Calculated properties

As-vacancy defect close to the Al2O3-on-GaAs(001) interface (GaAs termination: Ga), d = 1.7 Å into GaAs, measured from interface 1 (Al2O3 on the upper, cation-terminated (001) face of GaAs)
functional: TASK
remark: one site in one model; includes a wider rearrangement of the stack; the same calculation in HSE06 missed its lab check
Fermi level position above the GaAs VBM where the stable charge state changes between +1 and -1: 0.92 eV